Computed values

[r2SCAN meta-GGA] YScOsO6 (P-31c): average volume per atom = 13 Å³ per atom